{"compound": "interface between Pt(001) and La2SiO5(−101)", "method": "r2SCAN+rVV10 with HSE06 band edges", "Schottky barrier to the conduction band [eV]": 3.63}
{"compound": "3C-Ag(111)/orthorhombic CsCuO(110) stack", "method": "r2SCAN+rVV10", "minimum interfacial distance [Å]": 3.44, "interfacial dipole energy [eV]": 2.67}
{"compound": "cubic Ir(111) deposited on hexagonal Sc2O2S(0001)", "method": "r2SCAN+rVV10 with HSE06 band edges", "remark": "this method failed a lab check: a barrier's change between two metals on one substrate", "Schottky barrier to the conduction band [eV]": 1.64, "Schottky barrier to the valence band [eV]": 1.61}
{"compound": "MnAl3", "space_group": "No. 139", "system": "spin-restricted", "method": "r2SCAN meta-GGA", "mass density [g/cc]": 4.16, "crystal binding energy relative to isolated atoms [eV/atom]": 3.52, "density of states at the Fermi energy [per eV per atom]": 1.255, "measured": "MnAl3 (phase not stated): density = 3.896 g/cm³ (X-ray)"}
{"compound": "tetragonal Sn(110)/NaCl-type PaAs(100) stack", "method": "r2SCAN+rVV10", "work of separation W_sep [J/m²]": 1.38, "minimum interfacial distance [Å]": 3.15, "ΔΦ (Sn relative to PaAs) [eV]": 1.30}
{"compound": "interface between Bi(0001) and TiN(001)", "method": "r2SCAN+rVV10", "work of separation W_sep [J/m²]": 0.700, "min(W_sep, 2γ_metal) [J/m²]": 0.622, "equilibrium wetting angle θeq [degrees]": 0, "equilibrium interfacial distance d0 [Å]": 2.95}
{"compound": "hexagonal WB2(10-12)/face-centered cubic Au(100) stack, lattice match 3", "method": "r2SCAN+rVV10", "work of separation W_sep [J/m²]": 3.08, "minimum interfacial distance [Å]": 2.19, "ΔΦ (WB2 relative to Au) [eV]": -0.401}
{"compound": "Ni2Si", "space_group": "Pnma", "method": "r2SCAN meta-GGA", "net spin moment [μB/atom]": 0.00}